DFT results

r²SCAN+rVV10 with independent particles and HSE06's gap, where absorption reaches 1 per μm predicts that K2BaSnTe4 (I-42m) (remark: 0.71 eV above the gap) has a photon energy at α = 1 × 10⁴ cm⁻¹ of 2.27 eV.
r²SCAN with independent particles and HSE06's gap, where absorption reaches 1 per μm gives TiRb2O3 (#63) (gap: HSE06, wavelength: 589, thickness: 500) a photon energy at α = 1 × 10⁴ cm⁻¹ of 5.26 eV.
r²SCAN with independent particles and HSE06's gap, where absorption reaches 1 per μm gives Ba3Ge2O4Te3 (#160) (remark: by direct transitions alone, 0.14 eV above the indirect gap) a photon energy at α = 1 × 10⁴ cm⁻¹ of 2.24 eV.
r²SCAN+rVV10 with independent particles and HSE06's gap, where absorption reaches 1 per μm predicts that Rb2TeI2Cl4 (#139) (remark: by direct transitions alone, 0.55 eV above the indirect gap) has a photon energy at α = 1 × 10⁴ cm⁻¹ of 2.66 eV.
r²SCAN+rVV10 with independent particles and HSE06's gap, where absorption reaches 1 per μm predicts that Na2CaTeBr2 (I4/mmm) has a photon energy at α = 1 × 10⁴ cm⁻¹ of 3.20 eV.
r²SCAN+rVV10 with independent particles and HSE06's gap, where absorption reaches 1 per μm gives KBr2Cl (P4/mmm) (remark: by direct transitions alone, 0.77 eV above the indirect gap) a photon energy at α = 1 × 10⁴ cm⁻¹ of 3.53 eV.
r²SCAN with independent particles and G0W0's gap, where absorption reaches 1 per μm gives TiAlO3I (#148) (remark: by direct transitions alone, 0.11 eV above the indirect gap) a photon energy at α = 1 × 10⁴ cm⁻¹ of 3.46 eV.
an independent-particle absorption spectrum (r²SCAN+D4, shifted to HSE06's gap) gives SbSCl (#11) (remark: by direct transitions alone, 0.23 eV above the indirect gap) a photon energy at α = 1 × 10⁴ cm⁻¹ of 2.49 eV.
r²SCAN+rVV10 with independent particles and r²SCAN+rVV10's gap, where absorption reaches 1 per μm predicts that AuRbSe (#51) (remark: by direct transitions alone, 0.28 eV above the indirect gap) has a photon energy at α = 1 × 10⁴ cm⁻¹ of 1.70 eV.
r²SCAN with independent particles and HSE06's gap, where absorption reaches 1 per μm predicts that MoMgRb4N4 (#23) (remark: by direct transitions alone, 0.23 eV above the indirect gap) has a photon energy at α = 1 × 10⁴ cm⁻¹ of 3.06 eV.
r²SCAN with independent particles and HSE06's gap, where absorption reaches 1 per μm predicts that Nb4CaBaO8 (#11) (gap: HSE06, wavelength: 589, thickness: 500) (remark: by direct transitions alone, 0.11 eV above the indirect gap) has a photon energy at α = 1 × 10⁴ cm⁻¹ of 1.66 eV.
r²SCAN+rVV10 with independent particles and HSE06's gap, where absorption reaches 1 per μm gives AgRbBr2 (#63) (remark: by direct transitions alone, 0.17 eV above the indirect gap) a photon energy at α = 1 × 10⁴ cm⁻¹ of 3.34 eV.
r²SCAN with independent particles and G0W0's gap, where absorption reaches 1 per μm gives LaSbO3 (#107) a photon energy at α = 1 × 10⁴ cm⁻¹ of 3.34 eV.
r²SCAN with independent particles and G0W0's gap, where absorption reaches 1 per μm gives CaAs2O6 (#162) (remark: by direct transitions alone, 0.32 eV above the indirect gap) a photon energy at α = 1 × 10⁴ cm⁻¹ of 6.99 eV.
r²SCAN with independent particles and rev-vdW-DF2's gap, where absorption reaches 1 per μm gives AlGa2InSe4 (#156) a photon energy at α = 1 × 10⁴ cm⁻¹ of 1.32 eV.
an independent-particle absorption spectrum (r²SCAN, shifted to HSE06's gap) gives KICl2 (P63/mmc) a photon energy at α = 1 × 10⁴ cm⁻¹ of 4.22 eV, a high-frequency dielectric constant ε_∞ in the independent-particle approximation of 3.09, a polarization anisotropy of the absorption onset of 1.24 eV and a theoretical optical absorption edge minus bandgap of 1.57 eV.
r²SCAN with independent particles and HSE06's gap, where absorption reaches 1 per μm gives MgCdO2 (Fd-3m) (gap: HSE06, wavelength: 589, thickness: 500) a photon energy at α = 1 × 10⁴ cm⁻¹ of 3.52 eV.
r²SCAN with independent particles and HSE06's gap, where absorption reaches 1 per μm gives MoCaBa3O7 (#4) a photon energy at α = 1 × 10⁴ cm⁻¹ of 3.69 eV.
r²SCAN+rVV10 with independent particles and r²SCAN+rVV10's gap, where absorption reaches 1 per μm gives Na2LiInP2 (Ibam) (remark: by direct transitions alone, 0.39 eV above the indirect gap) a photon energy at α = 1 × 10⁴ cm⁻¹ of 1.74 eV.
r²SCAN with independent particles and HSE06's gap, where absorption reaches 1 per μm gives Be2Ba7O6Te3 (#166) (remark: by direct transitions alone, 0.18 eV above the indirect gap) a photon energy at α = 1 × 10⁴ cm⁻¹ of 3.47 eV.
r²SCAN with independent particles and HSE06's gap, where absorption reaches 1 per μm predicts that SnTi2O5 (#14) (remark: by direct transitions alone, 0.30 eV above the indirect gap) has a photon energy at α = 1 × 10⁴ cm⁻¹ of 3.14 eV.
r²SCAN with independent particles and HSE06's gap, where absorption reaches 1 per μm predicts that monoclinic ScOF (P21/c) (gap: HSE06, wavelength: 589, thickness: 500) (remark: by direct transitions alone, 0.14 eV above the indirect gap) has a photon energy at α = 1 × 10⁴ cm⁻¹ of 6.54 eV.
r²SCAN with independent particles and HSE06's gap, where absorption reaches 1 per μm predicts that AcTeBr (#59) (remark: 0.39 eV above the gap) has a photon energy at α = 1 × 10⁴ cm⁻¹ of 3.39 eV.
r²SCAN with independent particles and HSE06's gap, where absorption reaches 1 per μm predicts that Li2NaH3 (#71) (gap: HSE06, wavelength: 589, thickness: 500) (remark: by direct transitions alone, 0.96 eV above the indirect gap) has a photon energy at α = 1 × 10⁴ cm⁻¹ of 4.40 eV.